formula	space group	system	method	remark	result
orthorhombic zinc oxide	#65	(1 1 0) face	r2SCAN	may be polar	specific surface energy 0.75 J/m²
Ba2AgP	R-3m	-	r2SCAN	-	ρ_calc 4.43 g/cc; ΔE vs. competing phases 100 meV/atom; crystal binding energy relative to isolated atoms 3.37 eV/atom
tetragonal Ge3Hf2SeZn	#129	-	r2SCAN	-	shear modulus of elasticity 74 GPa; Young's modulus 183 GPa
monoclinic Hf29N18O32Ti	#8	-	r2SCAN	-	B0 199 GPa
tetragonal CdP4Zn	#76	-	r2SCAN	-	E_form -0.25 eV/atom
rhombohedral Hf2N9NaSc6	#160	(0001) face	r2SCAN	may be polar	specific surface energy 0.92 J/m²
orthorhombic AlB2Mg2	#65	-	r2SCAN	-	E_form -0.01 eV/atom
Ac3AgSiSe7	P63	start: r²SCAN	G0W0@r2SCAN	-	minimum direct gap from r²SCAN-based G₀W₀ 3.14 eV; energy difference between the lowest direct and fundamental quasiparticle gaps (G₀W₀, r²SCAN starting point) 0.15 eV
orthorhombic scandium aluminate	#62	(1 0 0) face	band alignment (HSE06, as a correction to r2SCAN)	-	CBO with respect to cubic SiC (HSE06) 2.66 eV; HSE06 VBO for holes coming from cubic SiC 1.78 eV; HSE06 limiting barrier height for carriers from cubic SiC at the most stable facet 1.78 eV
tetragonal iron antimonate	#109	-	HSE06	-	computed E_gap 2.86 eV
rhombohedral Fe2MnO24P6Sb2	#148	-	r2SCAN+U	-	ρ_calc 3.69 g/cc; ΔE vs. competing phases -4 meV/atom
orthorhombic FeGdSc30Se32Te16	#42	-	r2SCAN+rVV10	-	B0 48 GPa
AlZr3Ge2Te3	P3m1	-	r2SCAN+rVV10	-	volume 25.4 Å3/atom
orthorhombic CoNb5	#65	(1 5 1) face, spin-unpolarized	r2SCAN	-	work function φ 4.11 eV
orthorhombic HfInNiTe2	#53	-	r2SCAN	-	magnetization M 0.00 Bohr magnetons per atom
monoclinic Ge2O5Tl2	#5	-	HSEsol	-	volume 18.6 Å3/atom
KZr2N3	I4/mmm	(101) surface	r2SCAN	-	specific surface energy 1.19 J/m²
AlB2	P6/mmm	-	RPA on RPBE's orbitals, for r2SCAN's lowest face	-	surface energy γ (RPA) 1.18 J/m²
Cs5Ba4Ca10Sn5As4	P4mm	-	r2SCAN+rVV10	the magnetic order is undecided	maximum atomic magnetic moment μ_max 0.12 μ_B; saturation magnetic polarisation Js 0.01 T; absolute value of the spin polarization at EF 30 %
NdPtSn	P-62m	-	r2SCAN	-	B0 110 GPa
NaZr2(AsO4)3	R-3c	-	r2SCAN	-	B0 83 GPa
AgBiS2	P3121	-	r2SCAN+rVV10	-	magnetization M 0.00 Bohr magnetons per atom
tetragonal Cl4Rb2Te	#139	-	r2SCAN+rVV10	-	volume 32.9 Å3/atom
tetragonal F8MnNi	#113	element: Li	r2SCAN+rVV10	-	avg. E_bind per interstitial Li atom 6.27 eV; average Li intercalation voltage 6.27 V; volumetric swelling on lithium uptake 7.4 %; lithium uptake in atoms per formula unit 1; decomposition energy after filling with lithium (negative if stable) 65 meV/atom